formula	space group	system	method	remark	result
diamond cubic silicon	Fd$\bar{3}$m	germanium interstitial, defect charge +1, electron spin 1/2, point symmetry close to C_3v	HSE06	this charge is never the stable one; probably depends on the cell's size	integrated spin density summed over all Ge sites 0.19 electrons; integrated spin density summed over all Si sites 0.81 electrons
β-silicon nitride	P6$_3$/m	germanium-on-silicon substitution complexed with a nitrogen monovacancy, charge state -2, total spin 1/2, N site with CN = 3 (avg. N–Si 1.74 Å), point group ≈ Cs	DD-PBE0 on HSE06 geometries	-	integrated spin density summed over all Ge sites 0.34 electrons; integrated spin density summed over all N sites 0.35 electrons; integrated spin density summed over all Si sites 0.31 electrons
α-quartz germanium dioxide	P3$_1$21	oxygen monovacancy complexed with a hydrogen interstitial, 0 charge state, S = 1/2, symmetry close to C1	PBEsol on HSE06 geometries	this charge is never the stable one	integrated spin density summed over all Ge sites 0.57 electrons; integrated spin density summed over all H sites 0.00 electrons; integrated spin density summed over all O sites 0.42 electrons
zinc-blende Si$_{0.5}$Ge$_{0.5}$	-	phosphorus-on-germanium substitution complexed with a silicon monovacancy, chemically ordered alloy, defect charge -2, total spin 1/2, approximate point group Cs	PBEsol on HSE06 geometries	-	integrated spin density summed over all Ge sites 0.55 electrons; integrated spin density summed over all P sites 0.01 electrons; integrated spin density summed over all Si sites 0.44 electrons